First-principles data

Task: estimate the DFT (PBEsol) result for cubic TiSi<sub>3</sub>C<sub>4</sub> (P-43m).
Answer: directionally averaged hole effective mass (harmonic mean) 1.044 m_0, Hill-averaged shear modulus G<sub>H</sub> 109.1 GPa, Hill-averaged Young's modulus 277.8 GPa, maximum zone-centre vibrational frequency of the computational cell 808.9 1/cm, enthalpy of mixing ΔH<sub>mix</sub> from the F-43m end members SiC and TiC 122.0 meV atom⁻¹ and Voigt-Reuss-Hill Poisson ratio ν<sub>VRH</sub> 0.273